Simulation summary

an As vacancy near the heterointerface of In0.5Al0.5As grown pseudomorphically on In0.5Ga0.5As(001) (3.7 Å into the In0.5Ga0.5As from interface 1, at a site bonded to 2 Ga + 2 In, Fermi level at the VBM of In0.5Ga0.5As, against grey As) was studied in HISS (remark: one site in one model; the defect moves or rebonds away from this site; not converged with the cell's size; not checked against measurements), where its E_form(q = -3) equals 6.88 eV.
the aqueous cleavage of the Si-Si bond of SiH3-SiH3 (a cluster model of silicon) by F⁻ (no explicit water beyond the model, etchant concentration 1 mol·L⁻¹, associative mechanism) was studied in DLPNO-CCSD(T)/CBS//B3LYP-D4 plus ωB97M-V/SMD solvation (remark: this method missed its lab check; with so few waters the separated reactants lie too high, so the etchant seems too reactive), where its Gibbs free energy of the reactant complex relative to the separated reactants at 25 °C equals 13.0 kJ mol⁻¹, its Gibbs free energy change at 25 °C from the separated reactants to transition state 1 (Si-F bond-forming step) equals 19.3 kJ mol⁻¹, its ΔG(INT) vs. separated reactants (adduct, 25 °C) equals -24.3 kJ mol⁻¹ and its relative Gibbs energy of the post-reaction complex (25 °C, separated reactants as zero) equals 8.4 kJ mol⁻¹.
An O atom (bonded to 2 Ga and 1 Zn; 3.23 Å from the defect) at an O vacancy holding one H (charge -1; as H on metal; the missing O was bonded to 2 Ga and 1 Zn; nearest metals Ga at 1.9 Å, Zn at 2.1 Å, Ga at 2.6 Å, Zn at 3.0 Å and Zn at 3.1 Å) in amorphous Ga-Zn oxide (Ga:Zn = 1:1) was studied in HSE06 on r2SCAN geometries (remark: such values missed their lab check; a learned potential made the glass; metals trap two of the electrons), where its ¹⁷O NMR quadrupolar coupling parameter C_Q equals 4.74 MHz.
A pair made of Zn incorporated on the Ga sublattice and the As vacancy (Zn_Ga–V_As) in AsGa (total magnetic moment 1 μB for q = +1 and 0 μB for q = 0, metastable configuration at q = 0) was studied in r²SCAN (remark: one charge is never the lowest (negative U); one vibration describes it poorly; one charge would lose its carrier to a band; from an extrapolated curve; such values missed their lab check), where its Huang–Rhys factor S for relaxation in charge state +1 from the geometry of charge state 0 equals 65.
Within HSE06 on r2SCAN geometries, an In atom (bonded to 6 O; 3.13 Å from the defect) at interstitial H (charge -1; as a hydroxyl; nearest metals Ga at 2.3 Å, In at 2.7 Å, In at 2.8 Å, In at 3.1 Å and Ga at 3.2 Å) in amorphous In-Ga-Zn oxide (In:Ga:Zn = 2:3:1) (remark: such values missed their lab check, which had only other elements; a learned potential made the glass; it may ionize in a larger cell; metals trap two of the electrons, and in HSE06 such forms are almost never as stable as charge +1) is found to have a C_Q (e²qQ/h) of ¹¹⁵In of 194 MHz.
Within HSE06-D3(BJ)//r2SCAN+rVV10, a neutral Sn atom on Si's site in adsorbate-free Si(001)-(2×1) strained biaxially by +3.0% in the surface plane (2.51 nm² supercell) (remark: r2SCAN+rVV10 missed its lab check) is found to have an E_seg(9→6), negative = favourable of -0.02 eV.
A Ga atom (bonded to 5 O; 3.85 Å from the defect) at an O vacancy (charge +2; the missing O was bonded to 3 Ga; nearest metals Ga at 2.4 Å, Ga at 2.5 Å, Ga at 2.7 Å, Ga at 3.1 Å and Ga at 3.7 Å) in amorphous Ga2O3 was studied in LAK on r2SCAN geometries (remark: such values missed their lab check; a learned potential made the glass; includes a lasting rearrangement of the glass), where its ⁷¹Ga quadrupolar coupling constant C_Q equals 10.6 MHz.
Within PBEsol ΔSCF on HSE06 geometries, a C atom (bonded to 4 Si at 1.84 to 1.89 Å; 1.9 Å from the defect's centre; 0.3 Å into the 4H-SiC from the interface) at a Si dangling bond (backed by three C) (charge 0; spin moment 1 μB; 0.3 Å into the 4H-SiC from the interface) in a stack of SiO2 on (1-100) 4H-SiC (remark: atoms' shifts narrowly missed their lab check; one small model of the interface) is found to have a C 1s core-level shift in the initial-state approximation, relative to the average for atoms inside the 4H-SiC in the absence of the defect of 0.01 eV and a final-state (FS) part of the carbon 1s photoemission line shift from the interior average of the 4H-SiC in the absence of the defect of 0.17 eV.
Within PW6B95-D3(BJ)//ωB97X-D3(BJ), the abstraction reaction Nb(CH3)3Cl2 + CH3 → Nb(CH2)(CH3)2Cl2 + CH4 in the gas phase (remark: the same calculation in ωB97M-V missed its lab check on transition metals' reaction enthalpies; a species has a lower, rearranged form) is found to have an enthalpy of reaction at 298 K of -39.6 kJ mol⁻¹.
a wurtzite ZnO(0001) film sandwiched between C-terminated TaC(111) electrodes under short-circuit conditions (thickness 8 cation planes, B1-TaC strained in plane to the ferroelectric, atomically sharp interfaces, monodomain) was studied in PBEsol with a finer k-mesh on r2SCAN+rVV10 geometries (remark: the same calculation in r2SCAN+rVV10 missed its lab check; carriers spilled into the film in r2SCAN+rVV10, so barriers and fields reflect a pinned band edge, not the interface; includes any change in the interface's bonding), where its Φ_n(P away from electrode) − Φ_n(P toward electrode) equals -1.50 eV.
aqueous HF2⁻ etching of the Si-O bond of Si(CH3)2-O in the ring cluster Si(CH3)2O(SiH2O)3 (model of a low-k organosilicate dielectric) (microsolvated by 3 extra waters, 1 mol/L etchant, associative route) was studied in ωB97M-V/C-PCM//B3LYP-D4 (remark: this method missed its lab check; the change with temperature is unreliable), where its log10 k (Eyring, per bond, k in s⁻¹, 80 °C, 1 M etchant) equals -0.5.
Within ωB97M-V//ωB97X-D3(BJ), the gas-phase dissociation CoCp(CO)(thf)⁻ (in loosely held pieces) → CoCp(CO)⁻ + THF (thf: tetrahydrofuran) (remark: not checked against measurements; spin-contaminated) is found to have a fragmentation energy at 0 K of 0.36 eV.